| crystal | symmetry | theory | remark | formation energy referenced to the P21/m phases of SnSi$_3$ and CSi$_3$ [meV/atom] |
|---|---|---|---|---|
| CSi$_6$Sn | Pm, No. 6 | DFT-LDA | doubtful: the cell and its end members may not have kept one structure | -224.3 |